{"formula": "CuCoPtNi", "sg": "Pmmm", "xc": "DFT-PBE", "ΔEf [eV atom⁻¹]": 0.00}
{"formula": "CSi3O8", "sg": "P3m1", "xc": "SevenNet-0 (machine-learned potential)", "ΔEf [eV atom⁻¹]": -2.24}
{"formula": "AlB7As8", "sg": "Fmm2", "xc": "r²SCAN+rVV10", "remark": "doubtful: it includes the strain energy of another functional's geometry", "ΔEf [eV atom⁻¹]": 0.39}
{"formula": "BaSnTi2O6", "sg": "P4/mmm", "xc": "DFT-r2SCAN", "remark": "doubtful: it includes the strain energy of another functional's geometry", "ΔEf [eV atom⁻¹]": -2.89}
{"formula": "InSbPAs", "sg": "Pmm2", "xc": "DFT-PBE", "ΔEf [eV atom⁻¹]": 0.01}
{"formula": "TiSiC2", "sg": "R3m", "xc": "AM05", "ΔEf [eV atom⁻¹]": -0.05}
{"formula": "ordered Ge1.5Si1.5C", "sg": "R3m", "xc": "revPBE", "ΔEf [eV atom⁻¹]": 0.49}
{"formula": "MnP-type FeAs", "xc": "rev-vdW-DF2", "ΔEf [eV atom⁻¹]": -0.25, "experiment": "formation enthalpy -43.51 kJ/mol (westerveldite, 298.15 K)"}
{"formula": "Ni3Cu3Sn2", "sg": "Pm", "xc": "revTPSS", "remark": "doubtful: it includes the strain energy of another functional's geometry", "ΔEf [eV atom⁻¹]": -0.15}
{"formula": "SnGe9", "sg": "Cm", "xc": "DFT-PBEsol", "ΔEf [eV atom⁻¹]": 0.02}
{"formula": "Y2GaAs3", "sg": "P-6m2", "xc": "DFT-PBE", "remark": "doubtful: it includes the strain energy of another functional's geometry", "ΔEf [eV atom⁻¹]": -0.82}
{"formula": "TiSiSb2O", "sg": "Cm", "xc": "DFT-r2SCAN", "remark": "doubtful: it includes the strain energy of another functional's geometry", "ΔEf [eV atom⁻¹]": -0.76}
{"formula": "PdNiSi2", "sg": "P4mm", "xc": "RPBE", "ΔEf [eV atom⁻¹]": -0.39}
{"formula": "Ca2NiO3F", "sg": "P4/nmm", "xc": "PBE+U", "ΔEf [eV atom⁻¹]": -2.63}
{"formula": "AuGaTe2", "sg": "I4/mcm", "xc": "DFT-PBEsol", "remark": "doubtful: it includes the strain energy of another functional's geometry", "ΔEf [eV atom⁻¹]": 0.11}
{"formula": "Co3Ni4Cu", "sg": "P3m1", "xc": "MACE-MPA-0 (machine-learned potential)", "ΔEf [eV atom⁻¹]": 0.02}